Simulation summary

crystal	space group	functional	shear elastic modulus [GPa]	modulus of elasticity [GPa]
monoclinic LaNI	No. 12	r2SCAN+rVV10	19	49
cubic IrBe	No. 221	DFT (PBE)	134	343
rhombohedral NaTaO2	No. 160	r2SCAN meta-GGA	108.4	268
orthorhombic CeGdNiCu	No. 38	r2SCAN meta-GGA	18	50